{"compound": "InAl2GaAs3Sb", "space_group": "P1", "system": "P1 order with 54% unlike pairs", "method": "PET-MAD-S 1.6 (machine-learned potential)", "ΔE relative to the Cm ordered structure (54% unlike pairs) [meV atom⁻¹]": -5.560}
{"compound": "YSc₂AlN₄", "space_group": "P1", "system": "ordered P1 structure with 58% unlike-atom pairs", "method": "DFT (PBE)", "remark": "doubtful: it includes the strain energy of another functional's geometry", "ΔE relative to the Cm ordered structure (54% unlike pairs) [meV atom⁻¹]": 24.95}